With r2SCAN+rVV10, we obtain for the band of the O-H stretch of weakly hydrogen-bonded OH bonded to Si (one mode per cell) at the reacting site after the step O-H* + Hf(MeCp)2Me(OMe) → O-Hf(MeCp)2Me* + MeOH on α-cristobalite SiO2(101) surface with 4.9 single silanol groups per nm² (A_cell = 1.6 nm²) (remark: such values missed their lab check in r2SCAN+rVV10; the product may have lower forms) a harmonic normal-mode frequency of 3739 1/cm and a harmonic frequency with H replaced by D of 2723 1/cm.
Calculations on the band of the bend of OH bonded to two Hf (the 3rd highest in wavenumber of 4 such; 4 modes per cell) at the reacting site after the step O-H* + HfCl4 → O-HfCl3* + HCl on hydroxylated monoclinic HfO2(001), with 7.6 bridging OH per nm² (1.1 nm² cell) with PBEsol (remark: such values missed their lab check in r2SCAN+rVV10; the product may have lower forms) yield a harmonic vibrational frequency (intensity-weighted average) of 769 1/cm.
With RPBE at r2SCAN's lattice, we obtain for a substitutional Mg impurity at the Zn site paired with a substitutional Si impurity at the Zn site in zinc(II) oxide (charge +2, Cs symmetry, local vibrational mode: the 2nd highest of 9 found about its light atoms) (remark: its lab check passed, but had no case like this; further local modes may be missing) a mode frequency (harmonic) of 828 1/cm.
Calculations on the band of the antisymmetric N-H stretch of weakly hydrogen-bonded NH2 bonded to Si (one mode per cell) at the reacting site after the step N-H* + SiMe3(NMe2) → N-SiMe3* + HNMe2 on amorphous Si3N4 with 4.3 NH2/nm² and 4.3 NH/nm² (A_cell = 1.2 nm²) with PBEsol (remark: such values missed their lab check in r2SCAN+rVV10; one small patch, and a learned potential made the glass; the product may have lower forms) yield a harmonic normal-mode frequency of 3427 1/cm.
Calculations on the band of the scissor of NH2 bonded to two Rh (2 modes per cell) at the reacting site after the step N2H4 → NH2* + NH2* (N2H4 dissociates at its N-N bond) on clean Rh(111) (A_cell = 1.0 nm²) with PBEsol (remark: such values missed their lab check in r2SCAN+rVV10; the product may have lower forms) yield a harmonic vibrational frequency (intensity-weighted average) of 1444 1/cm.
Calculations on the band of the antisymmetric Si-C stretch of CH3 bonded to Si (mixed with the rock of CH3 bonded to Si; 2 modes per cell) at the reacting site after the step SiMe3(NMe2) → SiMe3* + NMe2* on clean Cu(111) (A_cell = 0.9 nm²) with rev-vdW-DF2 (remark: such values missed their lab check in r2SCAN+rVV10; the product may have lower forms) yield a harmonic vibrational frequency (intensity-weighted average) of 653 1/cm.
With r2SCAN+rVV10, we obtain for the band of the antisymmetric C-H stretch of CH3 bonded to Al (2 modes per cell) at the reacting site after the step AlMe3 → AlMe2* + Me* on clean Mo(110) (A_cell = 1.1 nm²) (remark: such values missed their lab check in r2SCAN+rVV10; the product may have lower forms) a harmonic vibrational frequency (intensity-weighted average) of 3094 1/cm, an anharmonicity-corrected wavenumber (Morse model) of 2966 1/cm and a harmonic frequency with H replaced by D of 2288 1/cm.
Calculations on a substitutional P impurity at the N site paired with F at an interstitial site in gallium(III) nitride (charge +3, C1 symmetry, local vibrational mode: the 3rd highest of 5, mainly a stretch of Ga-P, in a phonon gap) with HSE06 at r2SCAN's lattice (remark: its lab check passed, but had no case like this; the structure may be metastable in r2SCAN) yield a mode frequency (harmonic) of 475 1/cm.